Calculated properties

Compound & Space group & Method & Isochoric specific heat at 298 K [J/(g K)] \\
\hline
Ga(SO4)F & P-1 & r2SCAN & 0.621 \\
Mg2Ge2As3P & C2 & r2SCAN & 0.403 \\
CuScF5 & C2/c & r2SCAN & 0.717 \\
ZnSr$_2$As$_2$ & Ibam & r2SCAN+rVV10 & 0.308 \\